{"formula": "the aqueous cleavage of the Sc-O bond of Sc(OH)2(H2O)-OSi(OH)3 (a cluster model of a silicate of Sc) by F⁻", "case": "3 further explicit waters, etchant at 1 mol/L, a path on which the metal first binds the new group", "xc": "ωB97M-V/SMD//B3LYP-D4", "remark": "this method missed its lab check; the metal has fewer neighbors than in many solids, so may react far more easily than its film; the metal may hold too few waters; ωB97M-V's barriers on metals are below measured ones; forms with a further bridge, which can be much lower, were left out", "contribution of the gas-phase electronic energy to Δ‡G at T = 25 °C [kJ mol⁻¹]": 12.0, "continuum solvation contribution to the Gibbs energy of activation at 25 °C [kJ mol⁻¹]": 28.0, "zero-point component ΔE_ZPE of the Gibbs activation energy at 25 °C [kJ mol⁻¹]": -0.9, "thermal enthalpy contribution to the Gibbs free energy of activation at 25 °C [kJ mol⁻¹]": -5.7, "contribution of the entropy of activation to ΔG‡ at 25 °C (−TΔS‡) [kJ mol⁻¹]": 13.2}
{"formula": "aqueous-phase Ge–F bond cleavage in [GeF4-F]⁻ by H2O with assistance from HF", "case": "extra explicit waters: 3, etchant: 1 M, mechanism: associative", "xc": "ωB97M-V/SMD//B3LYP-D4", "remark": "this method missed its lab check", "contribution of the gas-phase electronic energy to Δ‡G at T = 25 °C [kJ mol⁻¹]": -35.6, "continuum solvation contribution to the Gibbs energy of activation at 25 °C [kJ mol⁻¹]": 122.7, "zero-point component ΔE_ZPE of the Gibbs activation energy at 25 °C [kJ mol⁻¹]": -12.4, "thermal enthalpy contribution to the Gibbs free energy of activation at 25 °C [kJ mol⁻¹]": -1.6, "contribution of the entropy of activation to ΔG‡ at 25 °C (−TΔS‡) [kJ mol⁻¹]": 0.8}
{"formula": "the aqueous cleavage of the Ge-O bond of Ge(OH)3-OGe(OH)3 (a cluster model of GeO2) by HF2⁻", "case": "no further explicit waters, etchant at 1 mol/L, associative path", "xc": "ωB97M-V/SMD//B3LYP-D4", "remark": "this method missed its lab check; the vibrations don't confirm a saddle; with so few waters the barrier may be far off", "contribution of the gas-phase electronic energy to Δ‡G at T = 25 °C [kJ mol⁻¹]": 81.9, "continuum solvation contribution to the Gibbs energy of activation at 25 °C [kJ mol⁻¹]": -49.2, "zero-point component ΔE_ZPE of the Gibbs activation energy at 25 °C [kJ mol⁻¹]": 0.5, "thermal enthalpy contribution to the Gibbs free energy of activation at 25 °C [kJ mol⁻¹]": -0.4, "contribution of the entropy of activation to ΔG‡ at 25 °C (−TΔS‡) [kJ mol⁻¹]": 0.2}
{"formula": "wet-etch reaction in which aqueous OH⁻ breaks the Si-Si bond of silicon modeled as a SiH(SiH3)2-SiH3 cluster", "case": "with 1 more explicit water and 1 M etchant, adduct-forming associative path", "xc": "ωB97M-V/SMD//B3LYP-D4", "remark": "this method missed its lab check; with so few waters the barrier may be far off", "contribution of the gas-phase electronic energy to Δ‡G at T = 25 °C [kJ mol⁻¹]": -152.8, "continuum solvation contribution to the Gibbs energy of activation at 25 °C [kJ mol⁻¹]": 132.2, "zero-point component ΔE_ZPE of the Gibbs activation energy at 25 °C [kJ mol⁻¹]": 9.2, "thermal enthalpy contribution to the Gibbs free energy of activation at 25 °C [kJ mol⁻¹]": -0.8, "contribution of the entropy of activation to ΔG‡ at 25 °C (−TΔS‡) [kJ mol⁻¹]": 44.3}
{"formula": "NH3-promoted aqueous-phase hydrolysis of the Si-Ge linkage in the Si(GeH3)3-GeH3 cluster representing SiGe", "case": "extra explicit waters: 3, etchant: 1 M, mechanism: associative", "xc": "ωB97M-V/SMD//B3LYP-D4", "remark": "this method missed its lab check; ωB97M-V's barriers for Ge and SiGe are far above those from measured etch rates", "contribution of the gas-phase electronic energy to Δ‡G at T = 25 °C [kJ mol⁻¹]": 67.9, "continuum solvation contribution to the Gibbs energy of activation at 25 °C [kJ mol⁻¹]": -37.9, "zero-point component ΔE_ZPE of the Gibbs activation energy at 25 °C [kJ mol⁻¹]": 4.8, "thermal enthalpy contribution to the Gibbs free energy of activation at 25 °C [kJ mol⁻¹]": -0.1, "contribution of the entropy of activation to ΔG‡ at 25 °C (−TΔS‡) [kJ mol⁻¹]": 56.1}
{"formula": "the aqueous oxidation of the Si-Si bond of Si(SiH3)2F-SiH3 (a cluster model of silicon) by H2O2 with HCl", "case": "3 further explicit waters, etchant at 1 mol/L, its parts already together, one-step oxidation", "xc": "ωB97M-V/SMD//B3LYP-D4", "remark": "this method missed its lab check", "contribution of the gas-phase electronic energy to Δ‡G at T = 25 °C [kJ mol⁻¹]": 91.0, "continuum solvation contribution to the Gibbs energy of activation at 25 °C [kJ mol⁻¹]": -44.1, "zero-point component ΔE_ZPE of the Gibbs activation energy at 25 °C [kJ mol⁻¹]": 0.9, "thermal enthalpy contribution to the Gibbs free energy of activation at 25 °C [kJ mol⁻¹]": -0.3, "contribution of the entropy of activation to ΔG‡ at 25 °C (−TΔS‡) [kJ mol⁻¹]": 55.9}
{"formula": "Ge-Ge bond oxidation by aqueous peracetic acid (Ge cluster model Ge(OH)F2-GeH3)", "case": "3 extra explicit H2O, [etchant] = 1 M, multistep oxidation pathway", "xc": "ωB97M-V/SMD//B3LYP-D4", "remark": "this method missed its lab check; B3LYP-D4 and ωB97M-V disagree, so the saddle may be misplaced; ωB97M-V's barriers for Ge and SiGe are far above those from measured etch rates", "contribution of the gas-phase electronic energy to Δ‡G at T = 25 °C [kJ mol⁻¹]": 38.7, "continuum solvation contribution to the Gibbs energy of activation at 25 °C [kJ mol⁻¹]": -0.4, "zero-point component ΔE_ZPE of the Gibbs activation energy at 25 °C [kJ mol⁻¹]": 1.4, "thermal enthalpy contribution to the Gibbs free energy of activation at 25 °C [kJ mol⁻¹]": -1.4, "contribution of the entropy of activation to ΔG‡ at 25 °C (−TΔS‡) [kJ mol⁻¹]": 56.3}
{"formula": "aqueous cleavage of the Si-O bond of Si(OH)2-O in the ring Si(OH)2O(SiH2O)4 (a cluster model of SiO2) by HF with HCl", "case": "with 3 extra water molecules treated explicitly, 1 mol L⁻¹ preassembled etchant, via an associative pathway", "xc": "ωB97M-V/SMD//B3LYP-D4", "remark": "this method missed its lab check", "contribution of the gas-phase electronic energy to Δ‡G at T = 25 °C [kJ mol⁻¹]": -53.9, "continuum solvation contribution to the Gibbs energy of activation at 25 °C [kJ mol⁻¹]": 33.1, "zero-point component ΔE_ZPE of the Gibbs activation energy at 25 °C [kJ mol⁻¹]": 16.6, "thermal enthalpy contribution to the Gibbs free energy of activation at 25 °C [kJ mol⁻¹]": -1.5, "contribution of the entropy of activation to ΔG‡ at 25 °C (−TΔS‡) [kJ mol⁻¹]": 61.5}
{"formula": "aqueous cleavage of the Ge-O bond of GeH2(GeH3)-OH (a cluster model of germanium) by F⁻", "case": "extra explicit waters: 3, etchant: 1 M, mechanism: associative", "xc": "ωB97M-V/SMD//B3LYP-D4", "remark": "this method missed its lab check; rough, as its top isn't a saddle", "contribution of the gas-phase electronic energy to Δ‡G at T = 25 °C [kJ mol⁻¹]": 26.8, "continuum solvation contribution to the Gibbs energy of activation at 25 °C [kJ mol⁻¹]": -1.1, "zero-point component ΔE_ZPE of the Gibbs activation energy at 25 °C [kJ mol⁻¹]": 5.2, "thermal enthalpy contribution to the Gibbs free energy of activation at 25 °C [kJ mol⁻¹]": -0.1, "contribution of the entropy of activation to ΔG‡ at 25 °C (−TΔS‡) [kJ mol⁻¹]": 52.8}
{"formula": "the aqueous cleavage of the Si-Si bond of Si(SiH3)(OH)2-SiH3 (a cluster model of silicon) by F⁻", "case": "1 further explicit water, etchant at 1 mol/L, associative path", "xc": "ωB97M-V/SMD//B3LYP-D4", "remark": "this method missed its lab check; with so few waters the barrier may be far off", "contribution of the gas-phase electronic energy to Δ‡G at T = 25 °C [kJ mol⁻¹]": 4.2, "continuum solvation contribution to the Gibbs energy of activation at 25 °C [kJ mol⁻¹]": 7.8, "zero-point component ΔE_ZPE of the Gibbs activation energy at 25 °C [kJ mol⁻¹]": 1.1, "thermal enthalpy contribution to the Gibbs free energy of activation at 25 °C [kJ mol⁻¹]": -1.6, "contribution of the entropy of activation to ΔG‡ at 25 °C (−TΔS‡) [kJ mol⁻¹]": 4.3}
{"formula": "Si(NH2)2F-N(SiH3)2 + HO2⁻ (O-O intact) in aqueous solution, Si-N bond cleavage (silicon nitride cluster model)", "case": "extra explicit waters: 3, etchant: 1 M, mechanism: associative", "xc": "ωB97M-V/SMD//B3LYP-D4", "remark": "this method missed its lab check; probably overstates the barrier, as another protonated group would leave first; ωB97M-V's Si-N barriers are far below those from measured etch rates", "contribution of the gas-phase electronic energy to Δ‡G at T = 25 °C [kJ mol⁻¹]": 99.4, "continuum solvation contribution to the Gibbs energy of activation at 25 °C [kJ mol⁻¹]": -15.5, "zero-point component ΔE_ZPE of the Gibbs activation energy at 25 °C [kJ mol⁻¹]": -8.0, "thermal enthalpy contribution to the Gibbs free energy of activation at 25 °C [kJ mol⁻¹]": -1.1, "contribution of the entropy of activation to ΔG‡ at 25 °C (−TΔS‡) [kJ mol⁻¹]": 1.6}
{"formula": "the aqueous cleavage of the Ti-O bond of Ti(OH)3-OTi(OH)3 (a cluster model of TiO2) by F⁻", "case": "2 further explicit waters, etchant at 1 mol/L, a path on which the metal first binds the new group", "xc": "ωB97M-V/SMD//B3LYP-D4", "remark": "this method missed its lab check; the metal has fewer neighbors than in many solids, so may react far more easily than its film; the metal may hold too few waters; ωB97M-V's barriers on metals are below measured ones; forms with a further bridge, which can be much lower, were left out", "contribution of the gas-phase electronic energy to Δ‡G at T = 25 °C [kJ mol⁻¹]": 0.2, "continuum solvation contribution to the Gibbs energy of activation at 25 °C [kJ mol⁻¹]": 47.6, "zero-point component ΔE_ZPE of the Gibbs activation energy at 25 °C [kJ mol⁻¹]": -7.6, "thermal enthalpy contribution to the Gibbs free energy of activation at 25 °C [kJ mol⁻¹]": -2.1, "contribution of the entropy of activation to ΔG‡ at 25 °C (−TΔS‡) [kJ mol⁻¹]": 3.3}
{"formula": "rupture of the Si–N linkage of Si(NH2)2(OH)-N(SiH3)2, a molecular model of silicon nitride, by F⁻ together with NH4⁺ in aqueous medium", "case": "with 3 extra water molecules treated explicitly, 1 mol L⁻¹ preassembled etchant, via an associative pathway", "xc": "ωB97M-V/SMD//B3LYP-D4", "remark": "this method missed its lab check; probably overstates the barrier, as another protonated group would leave first; ωB97M-V's Si-N barriers are far below those from measured etch rates", "contribution of the gas-phase electronic energy to Δ‡G at T = 25 °C [kJ mol⁻¹]": 94.7, "continuum solvation contribution to the Gibbs energy of activation at 25 °C [kJ mol⁻¹]": -5.3, "zero-point component ΔE_ZPE of the Gibbs activation energy at 25 °C [kJ mol⁻¹]": -15.4, "thermal enthalpy contribution to the Gibbs free energy of activation at 25 °C [kJ mol⁻¹]": -1.2, "contribution of the entropy of activation to ΔG‡ at 25 °C (−TΔS‡) [kJ mol⁻¹]": 1.8}
{"formula": "strained SiO2 cluster model Si(OH)2O(SiH2O)2 (ring), Si-O bond of Si(OH)2-O, aqueous cleavage by H3PO4 with H3O⁺", "case": "with 3 extra water molecules treated explicitly, 1 mol L⁻¹ preassembled etchant, via an associative pathway", "xc": "ωB97M-V/SMD//B3LYP-D4", "remark": "this method missed its lab check", "contribution of the gas-phase electronic energy to Δ‡G at T = 25 °C [kJ mol⁻¹]": -28.4, "continuum solvation contribution to the Gibbs energy of activation at 25 °C [kJ mol⁻¹]": 33.9, "zero-point component ΔE_ZPE of the Gibbs activation energy at 25 °C [kJ mol⁻¹]": 5.7, "thermal enthalpy contribution to the Gibbs free energy of activation at 25 °C [kJ mol⁻¹]": -1.7, "contribution of the entropy of activation to ΔG‡ at 25 °C (−TΔS‡) [kJ mol⁻¹]": 62.0}
{"formula": "cleavage of the Al–As bond by HBr in water for the AlCl2(H2O)-AsH2 cluster model of AlAs", "case": "microsolvated by 3 additional H2O, c(preassociated etchant) = 1 mol/L, direct path without an adduct", "xc": "ωB97M-V/SMD//B3LYP-D4", "remark": "this method missed its lab check; another path, with a much lower barrier, may be taken instead; the metal has fewer neighbors than in many solids, so may react far more easily than its film; the metal may hold too few waters; ωB97M-V's barriers on metals are below measured ones", "contribution of the gas-phase electronic energy to Δ‡G at T = 25 °C [kJ mol⁻¹]": 89.1, "continuum solvation contribution to the Gibbs energy of activation at 25 °C [kJ mol⁻¹]": -45.5, "zero-point component ΔE_ZPE of the Gibbs activation energy at 25 °C [kJ mol⁻¹]": -3.3, "thermal enthalpy contribution to the Gibbs free energy of activation at 25 °C [kJ mol⁻¹]": 1.1, "contribution of the entropy of activation to ΔG‡ at 25 °C (−TΔS‡) [kJ mol⁻¹]": -7.0}
{"formula": "Si–N bond cleavage in Si(OH)2F-NHSiH3 (a silicon nitride cluster model) by OH⁻ with N(CH3)4⁺ in aqueous solution", "case": "with 3 extra water molecules treated explicitly, 1 mol L⁻¹ preassembled etchant, via an associative pathway", "xc": "ωB97M-V/SMD//B3LYP-D4", "remark": "this method missed its lab check; ωB97M-V's Si-N barriers are far below those from measured etch rates", "contribution of the gas-phase electronic energy to Δ‡G at T = 25 °C [kJ mol⁻¹]": -12.2, "continuum solvation contribution to the Gibbs energy of activation at 25 °C [kJ mol⁻¹]": 57.4, "zero-point component ΔE_ZPE of the Gibbs activation energy at 25 °C [kJ mol⁻¹]": 3.2, "thermal enthalpy contribution to the Gibbs free energy of activation at 25 °C [kJ mol⁻¹]": -8.4, "contribution of the entropy of activation to ΔG‡ at 25 °C (−TΔS‡) [kJ mol⁻¹]": 20.7}